DFT results

Task: estimate the r²SCAN result for SrCu2GaAl [Imm2].
Answer: N(EF) 0.42 per eV per atom